Simulation summary

the reaction HfCpN* + H* → HfN* + CpH* on Hf/N-terminated HfN(100) / harmonic transition-state theory on r²SCAN+rVV10//rev-vdW-DF2 (remark: the same calculation in rev-vdW-DF2 missed its lab check on barriers; the saddle is only one stage's, and another may be higher; DFT didn't follow the whole path) / base-10 logarithm of the per-site forward rate constant in s⁻¹ at 200 °C and unit coverages: -11.8 / base-10 logarithm of the per-site forward rate constant in s⁻¹ at 300 °C and unit coverages: -7.6 / base-10 logarithm of the per-site forward rate constant in s⁻¹ at 400 °C and unit coverages: -4.6 / log10 of the reverse rate coefficient in s⁻¹ per surface site at 300 °C, for unit coverages of the reacting species: 4.6
surface reaction MoO₂Br₂* + H* → MoO₂Br* + HBr* on an Mo/Si-terminated tetragonal MoSi₂(110) slab / harmonic transition-state theory on rev-vdW-DF2 (remark: this method missed its lab check on barriers; the saddle is mainly another motion than the bond's breaking) / base-10 logarithm of the per-site forward rate constant in s⁻¹ at 200 °C and unit coverages: -1.6 / base-10 logarithm of the per-site forward rate constant in s⁻¹ at 300 °C and unit coverages: 1.2 / base-10 logarithm of the per-site forward rate constant in s⁻¹ at 400 °C and unit coverages: 3.2 / log10 of the reverse rate coefficient in s⁻¹ per surface site at 300 °C, for unit coverages of the reacting species: 11.6
Mo(CH₂CHCH₂)₄* → Mo(CH₂CHCH₂)₃* + CH₂CHCH₂* on Mo(110) with 2.9 CH₂CHCH₂/nm² preadsorbed, cell cross-section 1.75 nm^2 / harmonic transition-state theory on r²SCAN+rVV10//rev-vdW-DF2 (remark: the same calculation in rev-vdW-DF2 missed its lab check on clean surfaces' barriers; the layer rearranges into a higher form than its reference, and a lower one may exist; the search may have missed a lower arrangement of the layer; no saddle, and the path may rise further; may be too fast, as any rise to the separated fragments isn't counted) / log10 k_fwd (s⁻¹) at 200 °C: 10.5 / log10 k_fwd (s⁻¹) at 300 °C: 11.0 / log10 k_fwd (s⁻¹) at 400 °C: 11.3
the reaction CH3O* → CH3* + O* on Co/Si-terminated CoSi2(110) / harmonic transition-state theory on r²SCAN+rVV10//rev-vdW-DF2 (remark: the same calculation in rev-vdW-DF2 missed its lab check on barriers) / log10 k_fwd (s⁻¹) at 200 °C: 2.1 / log10 k_fwd (s⁻¹) at 300 °C: 4.2 / log10 k_fwd (s⁻¹) at 400 °C: 5.8 / log10 of the reverse rate coefficient in s⁻¹ per surface site at 300 °C, for unit coverages of the reacting species: -5.2
reaction N2H4* → 2 NH2* on Ru(0001) precovered with 3.1 Me-amd per nm², 1.59 nm² cell, Me-amd: N,N'-dimethylacetamidinate / harmonic transition-state theory on RPBE//rev-vdW-DF2 (remark: the reactant is unbound in this method, so this means little) / log10 k_fwd (s⁻¹) at 200 °C: 6.8 / log10 k_fwd (s⁻¹) at 300 °C: 7.9 / log10 k_fwd (s⁻¹) at 400 °C: 8.6
reaction Rh(cod)(Cp)* → Rh(Cp)* + cod* on Rh(211) precovered with 11.2 H per nm², 1.78 nm² cell, cod: 1,5-cyclooctadiene / harmonic transition-state theory on r²SCAN+rVV10//rev-vdW-DF2 (remark: the same calculation in rev-vdW-DF2 missed its lab check on clean surfaces' barriers; an adsorbate's ring lies on the surface, and has nearly left its metal; DFT didn't follow the whole path; the slab's lower magnetic state isn't used; may be too fast, as any rise to the separated fragments isn't counted) / log10 k_fwd (s⁻¹) at 200 °C: -4.3 / log10 k_fwd (s⁻¹) at 300 °C: -1.2 / log10 k_fwd (s⁻¹) at 400 °C: 0.9
reaction Ir(EtCp)(cod)* + H* → Ir(cod)* + EtCpH* on Ir(211), EtCpH: 1-ethylcyclopentadiene, cod: 1,5-cyclooctadiene / harmonic transition-state theory on RPBE//rev-vdW-DF2 (remark: an adsorbate's ring lies on the surface, and has nearly left its metal; the saddle is only one stage's, and another may be higher; the barrier may be far too high, as the path may not begin at the reactant's lowest pose; DFT didn't follow the whole path) / base-10 logarithm of the per-site forward rate constant in s⁻¹ at 200 °C and unit coverages: -1.7 / base-10 logarithm of the per-site forward rate constant in s⁻¹ at 300 °C and unit coverages: 0.9 / base-10 logarithm of the per-site forward rate constant in s⁻¹ at 400 °C and unit coverages: 2.8
elementary step SiCl₄* → SiCl₃* + Cl* on the Co/Si-terminated CoSi(100) surface precovered by 3.2 Me-amd nm⁻², 1.56 nm² cell, Me-amd: N,N'-dimethylacetamidinate / harmonic transition-state theory on rev-vdW-DF2 (remark: this method missed its lab check on clean surfaces' barriers; the layer has a lower arrangement that the search missed; the barrier may be too low, as DFT didn't follow the whole path; a lower path may have been missed; may be too fast, as any rise to the separated fragments isn't counted) / log10 k_fwd (s⁻¹) at 200 °C: 8.8 / log10 k_fwd (s⁻¹) at 300 °C: 9.5 / log10 k_fwd (s⁻¹) at 400 °C: 10.0
the reaction CHNH2* → CHNH* + H* on Al-terminated Ni2Al3(10-11) / harmonic transition-state theory on optB88-vdW//rev-vdW-DF2 (remark: the same calculation in rev-vdW-DF2 missed its lab check on barriers) / log10 k_fwd (s⁻¹) at 200 °C: 4.0 / log10 k_fwd (s⁻¹) at 300 °C: 5.6 / log10 k_fwd (s⁻¹) at 400 °C: 6.8 / log10 of the reverse rate coefficient in s⁻¹ per surface site at 300 °C, for unit coverages of the reacting species: -3.7
the reaction SiClCH2CHCH2* → SiCH2CHCH2* + Cl* on Ni/Si-terminated NiSi(010) (axes b < a < c) / harmonic transition-state theory on RPBE//rev-vdW-DF2 / log10 k_fwd (s⁻¹) at 200 °C: 8.1 / log10 k_fwd (s⁻¹) at 300 °C: 8.8 / log10 k_fwd (s⁻¹) at 400 °C: 9.4 / log10 of the reverse rate coefficient in s⁻¹ per surface site at 300 °C, for unit coverages of the reacting species: 10.0
*RuCl₂(CO)₃ decomposition to *RuCl₂(CO)₂ + *CO over the Al-terminated (100) facet of RuAl already covered by 3.7 Cl adatoms per nm², cell cross-section 1.07 nm^2 / harmonic transition-state theory on RPBE//rev-vdW-DF2 (remark: the search may have missed a lower arrangement of the layer; may be too fast, as any rise to the separated fragments isn't counted) / log10 k_fwd (s⁻¹) at 200 °C: -2.0 / log10 k_fwd (s⁻¹) at 300 °C: 0.4 / log10 k_fwd (s⁻¹) at 400 °C: 2.1 / log10 γ (reaction probability per gas-phase collision with the surface, no blocking by the layer, 300 °C): -0.1
Ni(CH₂CHCH₂)₂* → Ni(CH₂CHCH₂)(CH₂CCH₂)* + H* step on Ni-terminated δ-Ni₂Si(100), indexed with b < a < c, at an Si precoverage of 13.4 nm⁻², cell cross-section 1.05 nm^2 / harmonic transition-state theory on r²SCAN+rVV10//rev-vdW-DF2 (remark: the same calculation in rev-vdW-DF2 missed its lab check on clean surfaces' barriers; the surface itself rearranges; the barrier may be far too high, as the path may not begin at the reactant's lowest pose; DFT didn't follow the whole path; may be too fast, as any rise to the separated fragments isn't counted) / log10 k_fwd (s⁻¹) at 200 °C: -6.5 / log10 k_fwd (s⁻¹) at 300 °C: -3.2 / log10 k_fwd (s⁻¹) at 400 °C: -0.9
Si₂H₆* + I* → SiH₃SiH₂* + HI* on the Si-terminated HfSi(210) surface (b < c < a) / harmonic transition-state theory on rev-vdW-DF2 (remark: this method missed its lab check on barriers; an adsorbate has partly split; the barrier may be too low, as DFT didn't follow the whole path; the barrier may be far too high, as the path may not begin at the reactant's lowest pose) / base-10 logarithm of the per-site forward rate constant in s⁻¹ at 200 °C and unit coverages: -4.2 / base-10 logarithm of the per-site forward rate constant in s⁻¹ at 300 °C and unit coverages: -1.0 / base-10 logarithm of the per-site forward rate constant in s⁻¹ at 400 °C and unit coverages: 1.3 / log10 of the reverse rate coefficient in s⁻¹ per surface site at 300 °C, for unit coverages of the reacting species: 7.9
breakdown of Pt(CH₃)(CO)₂ already adsorbed on platinum (111) into Pt(CO)₂* and CH₃* / harmonic transition-state theory on RPBE//rev-vdW-DF2 (remark: a ligand is bound by another atom than usual; the barrier may be too low, as DFT didn't follow the whole path; an earlier saddle may be higher) / log10 k_fwd (s⁻¹) at 200 °C: 8.8 / log10 k_fwd (s⁻¹) at 300 °C: 9.6 / log10 k_fwd (s⁻¹) at 400 °C: 10.1
reaction Zr(C2H4)CpCl2* → ZrCpCl2* + C2H4* on Al-terminated D023-ZrAl3(110) / harmonic transition-state theory on optB88-vdW//rev-vdW-DF2 (remark: the same calculation in rev-vdW-DF2 missed its lab check on barriers) / log10 k_fwd (s⁻¹) at 200 °C: 12.0 / log10 k_fwd (s⁻¹) at 300 °C: 12.1 / log10 k_fwd (s⁻¹) at 400 °C: 12.2 / log10 of the reverse rate coefficient in s⁻¹ per surface site at 300 °C, for unit coverages of the reacting species: 8.0
reaction Al(C₂H₅)₃* → Al(C₂H₅)₂* + C₂H₅* on Al/Ni-terminated NiAl(110) precovered with 1.2 acac per nm², 1.64 nm² cell, acac: acetylacetonate / harmonic transition-state theory on rev-vdW-DF2 (remark: this method missed its lab check on clean surfaces' barriers; may be too fast, as any rise to the separated fragments isn't counted) / log10 k_fwd (s⁻¹) at 200 °C: 9.5 / log10 k_fwd (s⁻¹) at 300 °C: 10.1 / log10 k_fwd (s⁻¹) at 400 °C: 10.4 / log10 γ (reaction probability per gas-phase collision with the surface, no blocking by the layer, 300 °C): 0.0
MoO₂Cl₂* dissociation to MoO₂Cl* + Cl* over Si-precovered, Si-terminated Mo₃Si(110) (8.9 adatoms/nm²), cell cross-section 1.35 nm^2 / harmonic transition-state theory on rev-vdW-DF2 (remark: this method missed its lab check on clean surfaces' barriers; an adsorbed state may be short-lived; no saddle, as the path falls straight to the products; may be too fast, as any rise to the separated fragments isn't counted) / log10 k_fwd (s⁻¹) at 200 °C: 10.7 / log10 k_fwd (s⁻¹) at 300 °C: 10.9 / log10 k_fwd (s⁻¹) at 400 °C: 11.1
SiBrN(CH₃)₂* → N(CH₃)₂* + SiBr* on TiSi₂(021) (C49, Si-term., a < c < b) / harmonic transition-state theory on RPBE//rev-vdW-DF2 / log10 k_fwd (s⁻¹) at 200 °C: 11.2 / log10 k_fwd (s⁻¹) at 300 °C: 11.6 / log10 k_fwd (s⁻¹) at 400 °C: 11.8 / log10 of the reverse rate coefficient in s⁻¹ per surface site at 300 °C, for unit coverages of the reacting species: 8.6